[r2SCAN with semicore states] low-density a-InGaZnO4 model with ρ = 5.53 g·cm⁻³, Ga atom (bonded to 4 O at 1.79 to 1.86 Å), quenched structure 7, no defects (remark: such values missed their lab check; a learned potential made the glass; the sign means little, as η is near 1): ⁷¹Ga quadrupolar coupling constant C_Q = 20.0 MHz
[r2SCAN with semicore states] In-Ga-Zn oxide (amorphous, 4:2:3 metal atomic ratio), Ga atom (bonded to 4 O at 1.79 to 1.87 Å), quenched structure 4, no defects (remark: such values missed their lab check; a learned potential made the glass): ⁷¹Ga quadrupolar coupling constant C_Q = 17.8 MHz
[LAK on r2SCAN geometries] am-Ga2O3, Ga atom (bonded to 5 O; 3.81 Å from the defect) at interstitial H (charge -1; as H on metal; nearest metals Ga at 1.5 Å, Ga at 2.9 Å, Ga at 2.9 Å, Ga at 3.0 Å and Ga at 3.3 Å) (remark: such values missed their lab check; a learned potential made the glass; usually not the lowest form at this charge; the sign means little, as η is near 1): ⁷¹Ga quadrupolar coupling constant C_Q = 22.9 MHz
[HSE06 on r2SCAN geometries] In-Ga-Zn oxide (amorphous, 1:4:1 metal atomic ratio), Ga atom (bonded to 4 O; 2.83 Å from the defect) at an O vacancy (charge 0; the missing O was bonded to 3 Ga; nearest metals Ga at 1.4 Å, Ga at 1.6 Å, Ga at 2.1 Å, Ga at 2.8 Å and Ga at 3.4 Å) (remark: such values missed their lab check; a learned potential made the glass): ⁷¹Ga quadrupolar coupling constant C_Q = -14.9 MHz
[LAK on r2SCAN geometries] amorphous Ga-Zn mixed oxide with a molar Ga-to-Zn ratio of 5:1, Ga atom (bonded to 4 O; 3.83 Å from the defect) at an O vacancy (charge 0; the missing O was bonded to 3 Ga; nearest metals Ga at 1.6 Å, Ga at 1.6 Å, Ga at 2.3 Å, Ga at 3.3 Å and Ga at 3.7 Å) (remark: such values missed their lab check; a learned potential made the glass): ⁷¹Ga quadrupolar coupling constant C_Q = -15.4 MHz
[r2SCAN] In-Ga-Zn oxide (amorphous, 1:2:1 metal atomic ratio), Ga atom (bonded to 4 O; 3.02 Å from the defect) at interstitial H (charge +1; as a hydroxyl; nearest metals In at 2.5 Å, Ga at 2.5 Å, In at 2.6 Å, Ga at 3.0 Å and Ga at 3.0 Å) (remark: such values missed their lab check; a learned potential made the glass; includes a lasting rearrangement of the glass): ⁷¹Ga quadrupolar coupling constant C_Q = 13.2 MHz, asymmetry parameter of the nuclear quadrupole interaction = 0.46
[r2SCAN] In-Ga-Zn oxide (amorphous, 2:1:1 metal atomic ratio), Ga atom (neighbours O at 1.82, 1.85 and 1.88 Å; H at 1.69 Å; nearest metal In at 2.98 Å; 1.69 Å from the defect) at an O vacancy holding one H (charge -1; as H on metal; the missing O was bonded to 1 In and 2 Ga; nearest metals Ga at 1.8 Å, In at 2.1 Å, Ga at 2.7 Å, In at 3.2 Å and Zn at 3.3 Å) (remark: such values missed their lab check; a learned potential made the glass; it may ionize in a larger cell; metals trap two of the electrons, and in HSE06 such forms are almost never as stable as charge +1; includes a lasting rearrangement of the glass): ⁷¹Ga quadrupolar coupling constant C_Q = 19.4 MHz, asymmetry parameter of the nuclear quadrupole interaction = 0.69
[r2SCAN] amorphous Ga-Zn oxide (Ga:Zn = 1:1), Ga atom (bonded to 4 O; 3.76 Å from the defect) at an O vacancy holding one H (charge +1; as H on metal; the missing O was bonded to 2 Ga and 1 Zn; nearest metals Zn at 1.9 Å, Ga at 2.1 Å, Ga at 2.2 Å, Ga at 3.2 Å and Zn at 3.2 Å) (remark: such values missed their lab check; a learned potential made the glass): ⁷¹Ga quadrupolar coupling constant C_Q = -13.8 MHz, asymmetry parameter of the nuclear quadrupole interaction = 0.80